Within DFT-r2SCAN, Nb3IrN [Cmcm, #63] is found to have an orbital-resolved DOS at EF for Nb 4d (eV⁻¹ per Nb atom) of 0.89, an orbital-resolved DOS at EF for Ir 5d (eV⁻¹ per Ir atom) of 0.58 and an orbital-resolved DOS at EF for N 2p (eV⁻¹ per N atom) of 0.072.

Within DFT-r2SCAN, Ag5Ga [C2/m, #12] is found to have an orbital-resolved DOS at EF for Ag 4d (eV⁻¹ per Ag atom) of 0.048, an orbital-resolved DOS at EF for Ga 4s (eV⁻¹ per Ga atom) of 0.14 and an orbital-resolved DOS at EF for Ga 4p (eV⁻¹ per Ga atom) of 0.54.

RhPt2Zn [P4/mmm, #123] was studied in DFT-r2SCAN, where its orbital-resolved DOS at EF for Rh 4d (eV⁻¹ per Rh atom) equals 0.92, its orbital-resolved DOS at EF for Pt 5d (eV⁻¹ per Pt atom) equals 0.59 and its orbital-resolved DOS at EF for Zn 3d (eV⁻¹ per Zn atom) equals 0.021.

LaAu3Si2 [C2/m] was studied in DFT-r2SCAN, where its orbital-resolved DOS at EF for La 5d (eV⁻¹ per La atom) equals 0.46, its orbital-resolved DOS at EF for La 4f (eV⁻¹ per La atom) equals 0.085, its orbital-resolved DOS at EF for Au 5d (eV⁻¹ per Au atom) equals 0.11 and its orbital-resolved DOS at EF for Si 3p (eV⁻¹ per Si atom) equals 0.38.

Within DFT-r2SCAN, TbCu2Si2 [I4/mmm, #139] is found to have an orbital-resolved DOS at EF for Tb 5d (eV⁻¹ per Tb atom) of 0.38, an orbital-resolved DOS at EF for Cu 3d (eV⁻¹ per Cu atom) of 0.083 and an orbital-resolved DOS at EF for Si 3p (eV⁻¹ per Si atom) of 0.23.

Within DFT-r2SCAN, Sr2Pd12Ge7 [P-6, #174] is found to have an orbital-resolved DOS at EF for Sr 4d (eV⁻¹ per Sr atom) of 0.56, an orbital-resolved DOS at EF for Pd 4d (eV⁻¹ per Pd atom) of 0.31, an orbital-resolved DOS at EF for Ge 4s (eV⁻¹ per Ge atom) of 0.073 and an orbital-resolved DOS at EF for Ge 4p (eV⁻¹ per Ge atom) of 0.54.

FeNi6Pt12 [R-3, #148] was studied in DFT-r2SCAN, where its orbital-resolved DOS at EF for Fe 3d (eV⁻¹ per Fe atom) equals 0.50, its orbital-resolved DOS at EF for Ni 3d (eV⁻¹ per Ni atom) equals 1.15 and its orbital-resolved DOS at EF for Pt 5d (eV⁻¹ per Pt atom) equals 0.71.

Ca6Cu2Sn [Immm, #71] was studied in DFT-r2SCAN, where its orbital-resolved DOS at EF for Ca 3d (eV⁻¹ per Ca atom) equals 0.42, its orbital-resolved DOS at EF for Cu 3d (eV⁻¹ per Cu atom) equals 0.042, its orbital-resolved DOS at EF for Sn 5s (eV⁻¹ per Sn atom) equals 0.012 and its orbital-resolved DOS at EF for Sn 5p (eV⁻¹ per Sn atom) equals 0.26.

Sr2Ag4AuZn3 [P-4m2, #115] was studied in DFT-r2SCAN, where its orbital-resolved DOS at EF for Sr 4d (eV⁻¹ per Sr atom) equals 0.60, its orbital-resolved DOS at EF for Ag 4d (eV⁻¹ per Ag atom) equals 0.039, its orbital-resolved DOS at EF for Au 5d (eV⁻¹ per Au atom) equals 0.060 and its orbital-resolved DOS at EF for Zn 3d (eV⁻¹ per Zn atom) equals 0.005.

Ba2MgPd4Sn3 [P-4m2, #115] was studied in DFT-r2SCAN, where its orbital-resolved DOS at EF for Ba 5d (eV⁻¹ per Ba atom) equals 0.68, its orbital-resolved DOS at EF for Pd 4d (eV⁻¹ per Pd atom) equals 0.28, its orbital-resolved DOS at EF for Sn 5s (eV⁻¹ per Sn atom) equals 0.040 and its orbital-resolved DOS at EF for Sn 5p (eV⁻¹ per Sn atom) equals 0.90.

Within DFT-r2SCAN, SrZnGa2Sn [Imm2] is found to have an orbital-resolved DOS at EF for Sr 4d (eV⁻¹ per Sr atom) of 0.16, an orbital-resolved DOS at EF for Zn 3d (eV⁻¹ per Zn atom) of 0.005, an orbital-resolved DOS at EF for Ga 4s (eV⁻¹ per Ga atom) of 0.035, an orbital-resolved DOS at EF for Ga 4p (eV⁻¹ per Ga atom) of 0.20, an orbital-resolved DOS at EF for Sn 5s (eV⁻¹ per Sn atom) of 0.041 and an orbital-resolved DOS at EF for Sn 5p (eV⁻¹ per Sn atom) of 0.16.

Ca2TiPt7P3 [I-4m2, #119] was studied in DFT-r2SCAN, where its orbital-resolved DOS at EF for Ca 3d (eV⁻¹ per Ca atom) equals 0.19, its orbital-resolved DOS at EF for Ti 3d (eV⁻¹ per Ti atom) equals 1.03, its orbital-resolved DOS at EF for Pt 5d (eV⁻¹ per Pt atom) equals 0.34 and its orbital-resolved DOS at EF for P 3p (eV⁻¹ per P atom) equals 0.33.